With DFT (PBEsol), we obtain for Ba3LaAs2 (C2/m) a length of lattice vector a of 6.791 angstrom, a b of 17.44 angstrom and a unit-cell parameter c of 4.657 angstrom.
With DFT (PBEsol), we obtain for Ga substituting for Si (Ga(Si)) (4-fold site) in Si2CGe (Pmn21) (1 in 16) a length of lattice vector a of 3.125 angstrom, a b of 7.460 angstrom, a unit-cell parameter c of 4.953 angstrom, a mean separation between the doped site and its nearest neighbour (NN) of 2.053 angstrom and a volumetric strain based on volume per atom of -2.107 %.